When the gas-phase oxygen transfer MoO2Cl2 + CO → MoOCl2 + CO2 is calculated with transition-state theory with Eckart tunneling on r2SCAN-D4//ωB97X-D3(BJ) (remark: the same calculation in ωB97M-V missed its lab check on rates; needs a change of spin, so may be far slower), the log10 k (k in cm³ molecule⁻¹ s⁻¹, 100 °C, singlet path, high-pressure limit) is -27.0, the log10 k (k in cm³ molecule⁻¹ s⁻¹, 200 °C, singlet path, high-pressure limit) is -24.1, the log10 k (k in cm³ molecule⁻¹ s⁻¹, 300 °C, singlet path, high-pressure limit) is -22.2 and the log10 k (k in cm³ molecule⁻¹ s⁻¹, 400 °C, singlet path, high-pressure limit) is -20.9.
When the gas-phase abstraction Ir(EtCp)(cod) + H → Ir(cyclo[C(CH2CH2)CHCHCHCH])(cod) + H2 (cod: 1,5-cyclooctadiene) is calculated with transition-state theory with Eckart tunneling on PBE0-D3(BJ)//ωB97X-D3(BJ) (remark: not checked against measurements), the log10 k at 100 °C (high-pressure limit, k in cm³ molecule⁻¹ s⁻¹) is -14.4, the log10 k at 200 °C (high-pressure limit, k in cm³ molecule⁻¹ s⁻¹) is -13.7, the log10 k at 300 °C (high-pressure limit, k in cm³ molecule⁻¹ s⁻¹) is -13.2 and the log10 k at 400 °C (high-pressure limit, k in cm³ molecule⁻¹ s⁻¹) is -12.8.
When the gas-phase silylation Ir(C2H4)2Cp + SiH4 → Ir(C2H4)2(SiH3) + CpH is calculated with transition-state theory with Eckart tunneling on PBE0-D3(BJ)//ωB97X-D3(BJ) (remark: not checked against measurements), the log10 k at 100 °C (high-pressure limit, k in cm³ molecule⁻¹ s⁻¹) is -28.3, the log10 k at 200 °C (high-pressure limit, k in cm³ molecule⁻¹ s⁻¹) is -25.1, the log10 k at 300 °C (high-pressure limit, k in cm³ molecule⁻¹ s⁻¹) is -23.0 and the log10 k at 400 °C (high-pressure limit, k in cm³ molecule⁻¹ s⁻¹) is -21.6.
When the gas-phase ligand-exchange reaction WCl5 + Zn(C2H5)2 → W(C2H5)Cl4 + Zn(C2H5)Cl is calculated with transition-state theory with Eckart tunneling on ωB97M-V//ωB97X-D3(BJ) (remark: not checked against measurements; overstated, as the saddle lies below the reactants; strong spin-orbit coupling is left out), the log10 k at 100 °C (high-pressure limit, k in cm³ molecule⁻¹ s⁻¹) is -13.1, the log10 k at 200 °C (high-pressure limit, k in cm³ molecule⁻¹ s⁻¹) is -13.7, the log10 k at 300 °C (high-pressure limit, k in cm³ molecule⁻¹ s⁻¹) is -14.0 and the log10 k at 400 °C (high-pressure limit, k in cm³ molecule⁻¹ s⁻¹) is -14.3.